Simulation summary

A (001)-oriented surface of Al4MnSe8Zn [P-4, No. 81] (half a layer of Al termination above 2 Se and ZnAl, from the bulk band edges) was studied in r2SCAN+rVV10, where its ionization energy equals 7.23 eV. A (001)-oriented surface of Ge2La6RhS14 [P1, No. 1] (S termination above S and La, from the bulk band edges) was studied in r²SCAN, where its ionization energy equals 4.98 eV. Within r2SCAN+rVV10, a (010)-oriented surface of Cl2NbS2 [C2/m, No. 12] (2 Cl termination above Nb, from the bulk band edges) is found to have an ionization energy of 6.46 eV. A (001)-oriented surface of cobalt pyrophosphate [P-1, No. 2] (2 O termination above Co, from the bulk band edges) was studied in r2SCAN+U, where its ionization energy equals 7.42 eV. Within r²SCAN, a (001)-oriented surface of La11O24Y5 [C2, No. 5] (LaO2 termination above Y2O2, LaO2 and LaO2, from the bulk band edges) is found to have an ionization energy of 4.74 eV. The (001) surface of Hf2NiRuSb2 [I-42d] (ending in Ni (out of NiRu) over Hf2Sb2, from the bulk band edges) was studied in HSE, where its ionization energy equals 4.21 eV. Within r²SCAN, the (101) surface of NaYGeO4 [Pnma] (ending in half a plane of Na over 3 O, from the bulk band edges) is found to have an ionization energy of 5.49 eV. A (100)-oriented surface of copper tungstate [P-1, No. 2] (O termination above O, CuW, O, O and O, from the bulk band edges) was studied in r²SCAN, where its ionization energy equals 7.29 eV. Within r2SCAN+U, a (10-1)-oriented surface of O3PrV [P2_1/c, No. 14] (2 O termination above O, from the bulk band edges) (remark: 4f levels left out) is found to have an ionization energy of 3.98 eV. A (112)-oriented surface of F6Sr2Zn [Cmce, No. 64] (F (out of SrF2) termination above F and Sr, from the bulk band edges) was studied in r²SCAN, where its ionization energy equals 7.18 eV. Within r2SCAN+rVV10, a (10-12)-oriented surface of Ba2CaTe3 [P-3m1, No. 164] (Ba2CaTe3 termination above Ba2CaTe3, from the bulk band edges) is found to have an ionization energy of 4.56 eV. The (110) surface of FeTa2O6 [P42/mnm] (ending in 2 O over O, from the bulk band edges) was studied in r2SCAN+U, where its ionization energy equals 6.51 eV. Within r²SCAN, the (100) surface of Ba2InTaO6 [Fm-3m] (ending in InTaO4 over O, from the bulk band edges) is found to have an ionization energy of 6.23 eV. Within HSE, a (100)-oriented surface of sodium gallium hydride [Cmcm, No. 63] (H termination above NaGaH2, from the bulk band edges) is found to have an ionization energy of 7.50 eV. A (100)-oriented surface of C8H24Cl4N2Pb [Cmc2_1, No. 36] (H termination above 2 H, C and C, from the bulk band edges) was studied in r2SCAN+rVV10, where its ionization energy equals 5.54 eV. Within r2SCAN+rVV10, a (001)-oriented surface of CuAu-ordered AsGa2Sb [P-4m2, No. 115] (half a layer of Ga termination above As, from the bulk band edges) is found to have an ionization energy of 4.64 eV. The (100) surface of TlGaTe2 [I4/mcm] (ending in Te over TlGa, from the bulk band edges) was studied in r2SCAN+rVV10, where its ionization energy equals 5.37 eV. Within HSE, the (1-23) surface of Ge3Si13 [P1] (ending in GeSi7 over Ge2Si6, from the bulk band edges) is found to have an ionization energy of 5.34 eV. A (110)-oriented surface of Ga2PSb [I-42d, No. 122] (Ga termination above SbP, from the bulk band edges) was studied in r²SCAN, where its ionization energy equals 4.97 eV. A (01-1)-oriented surface of CuSeO4·5H2O [P-1, No. 2] (O (out of O2H) termination above H, OH, OH (out of O2H) and OH, from the bulk band edges) was studied in r2SCAN+rVV10, where its ionization energy equals 6.60 eV. A (110)-oriented surface of Ba4Ga4Se12Sn [P-42_1c, No. 114] (Se termination above Ga, Se and Se, from the bulk band edges) was studied in HSE, where its ionization energy equals 6.02 eV. A (001)-oriented surface of Se4SnZn2 [I-42m, No. 121] (half a layer of Sn termination above 2 Se, from the bulk band edges) was studied in r2SCAN+rVV10, where its ionization energy equals 5.41 eV. Within HSE, a (210)-oriented surface of AlCl4In [Pnma, No. 62] (Cl termination above Cl and Cl, from the bulk band edges) is found to have an ionization energy of 7.41 eV. A (11-20)-oriented surface of barium titanate [P6_3/mmc, No. 194] (half a layer of O termination above O, from the bulk band edges) was studied in HSE, where its ionization energy equals 6.78 eV. A (001)-oriented surface of chalcopyrite BeGeP2 (half a layer of P termination above BeGe, from the bulk band edges) was studied in r²SCAN, where its ionization energy equals 5.71 eV. A (0001)-oriented surface of norsethite barium magnesium carbonate [R-3m, No. 166] (half a layer of Ba termination above CO3, from the bulk band edges) was studied in r²SCAN, where its ionization energy equals 3.69 eV. A (110)-oriented surface of Fe3S4Tl2 [Ibam, No. 72] (Tl termination above 2 S, from the bulk band edges) was studied in r²SCAN, where its ionization energy equals 4.26 eV. Within r²SCAN, a (110)-oriented surface of O6Si2Ti [C2/c, No. 15] (O termination above TiO, from the bulk band edges) is found to have an ionization energy of 7.92 eV. The (001) surface of BaTe2 [Pnma] (ending in Te over Te, from the bulk band edges) was studied in r2SCAN+rVV10, where its ionization energy equals 5.40 eV. A (001)-oriented surface of AgBaLaSe3 [Cmcm, No. 63] (half a layer of BaAgSe termination above Se, from the bulk band edges) was studied in r2SCAN+rVV10, where its ionization energy equals 4.94 eV. A (102)-oriented surface of AsDyTe [Pnma, No. 62] (As termination above Te, from the bulk band edges) was studied in r²SCAN (remark: 4f levels left out), where its ionization energy equals 5.05 eV. The (0001) surface of CdI2-type TiCl2 [P-3m1] (ending in Cl over Ti, from the bulk band edges) was studied in r2SCAN+U+rVV10, where its ionization energy equals 5.27 eV.